Computed values

- transition state for Cl penetration into the Cu(111) surface, Cl at 2.0 atoms/nm², between the most stable on-surface site and the most stable site in the 2.15–4.3 Å subsurface region: rev-vdW-DF2 (remark: a whole plane shifted sideways, so it may depend on the slab's size; the saddle leads to a state with a displaced host atom) frozen-host vibration frequency of the chlorine atom for the softer of its two modes transverse to the path 186 1/cm, higher of the two Cl vibrational frequencies perpendicular to the path (host atoms fixed) 214 1/cm
- additional Cl atom in a-Ru80P20, one supercell, lowest-energy site, neighbors Ru 2.30, Ru 2.30, Ru 2.37, Ru 2.37, Ru 2.59, Ru 2.93 Å: DFT (r2SCAN) (remark: a learned potential made the glass) ν_min of the three Cl modes (host fixed) 286 1/cm, Cl vibrational frequency (host atoms fixed, middle of three modes) 295 1/cm, highest of the three Cl vibrational frequencies with host atoms fixed 311 1/cm
- additional Cl atom in a-Ti35Al15N50, in one cell, at the highest saddle of the easiest endless path, with nearby atoms Al 2.14, Ti 2.32, Ti 2.36, Ti 2.63 Å away: DFT (r2SCAN) (remark: a learned potential made the glass; no mode is imaginary here, as the unstable one also moves the host) ν_min of the three Cl modes (host fixed) 93 1/cm, Cl vibrational frequency (host atoms fixed, middle of three modes) 289 1/cm, highest of the three Cl vibrational frequencies with host atoms fixed 407 1/cm